{"compound": "ordered In₀.₅Al₀.₅Ni", "space_group": "P4/mmm", "method": "hybrid DFT (HSE06)", "density of states within about 0.2 eV of the Fermi level [states/eV per atom]": 0.313, "mean Fermi velocity [10⁵ m/s]": 8.665}